First-principles data

bare ruthenium(0001), reaction HfCl4 → HfCl3* + Cl* at a full inhibitor layer of trichloro(propyl)silane (bound by Si(nPr)Cl3 → SiC3H7Cl* + 2 Cl*; 1.3 per nm²), less one molecule per cell,, 1.57 nm² cell by rev-vdW-DF2//r²SCAN+rVV10 (remark: not checked against measurements; the inhibitors move aside, over an unknown barrier) → reaction energy (from the separated reactants to the adsorbed products) -2.48 eV
reaction H2* → 2 H* on Mo(110) precovered with 2.3 PhEt per nm², 1.75 nm² cell, PhEt: ethylbenzene by rev-vdW-DF2 (remark: not checked against measurements; it may split as it lands) → reaction energy (each species adsorbed separately) -0.94 eV